{"compound": "Y₂MgCu₂", "space_group": "P4/mbm", "method": "DFT-LDA", "spin-fluctuation contribution μs to the electron-electron repulsion": 0.27}
{"compound": "C14 Laves phase TmRu₂", "method": "DFT-LDA", "spin-fluctuation contribution μs to the electron-electron repulsion": 0.22}
{"compound": "Sc₃AsTe₂", "space_group": "R3̄m", "method": "DFT-LDA", "spin-fluctuation contribution μs to the electron-electron repulsion": 0.23}
{"compound": "rock-salt scandium monosulphide", "method": "DFT-LDA", "spin-fluctuation contribution μs to the electron-electron repulsion": 0.10}
{"compound": "ordered Hf₀.₂Zr₀.₈N", "space_group": "I4/m", "method": "DFT-LDA", "spin-fluctuation contribution μs to the electron-electron repulsion": 0.05}